Calculated properties

an In vacancy near the interface of amorphous HfO2 on amorphous In3GaZn2O8, 3.2 Å into the amorphous In3GaZn2O8 from interface 1
functional: HSE06 hybrid DFT
remark: one site in one model; shallow levels aren't counted; includes a wider rearrangement of the stack; a broken-symmetry spin state
stable charge with the Fermi level at the VBM of amorphous In3GaZn2O8: 2 e
stable charge with the Fermi level at the CBM of amorphous In3GaZn2O8: -3 e

O vacancy with added N near the amorphous Al2O3/amorphous In3GaZn2O8 interface, at a depth of 0.6 Å in amorphous In3GaZn2O8 from interface 2
functional: r2SCAN meta-GGA
remark: one site in one model; shallow levels aren't counted; includes a wider rearrangement of the stack
stable charge with the Fermi level at the VBM of amorphous In3GaZn2O8: 3 e
stable charge with the Fermi level at the CBM of amorphous In3GaZn2O8: -1 e